First-principles data

Formula & Functional & Remark & Activation barrier from the adsorbed reactant [eV] \\
\hline
the reaction CH2NH2* → CH2* + NH2* on Mo(321) & rev-vdW-DF2 & this method missed its lab check & 0.73 \\